DFT results

Task: estimate the phonons at Γ and the response to a field (r²SCAN+rVV10) result for AgBiTeSe (space group No. 160) (temperature: 300, bands: hse06, carriers: holes, doping: 19).
Answer: low-frequency dielectric constant used as input to AMSET 77.3 and effective polar optical phonon energy ħω_po 15 meV

Q: What does r²SCANh, of the electrons alone, at long wavelengths give for ZnGa₂SnP₄ (space group No. 82)?
A: The Δn is 0.002 and the optical refractive index is 3.049.

Q: What does r²SCAN+rVV10 give for Sn₃SeS₂ (space group No. 62)?
A: The formation energy from the elements is -0.5 eV atom⁻¹.

Task: estimate the DFT (r2SCAN) result for Ca₃YO₄ (101) (space group No. 12).
Answer: specific surface energy 0.7 J m⁻²